Calculated properties

Task: estimate the r2SCAN meta-GGA result for Nb3TaLi4O12 in R3, No. 146 (remark: signs depend on the cell's orientation).
Answer: second-harmonic coefficient (d33) -21.2 pm/V, second-harmonic coefficient (d31) -5.60 pm/V, second-harmonic coefficient (d22) 0.43 pm/V and second-harmonic coefficient (d11) -0.22 pm/V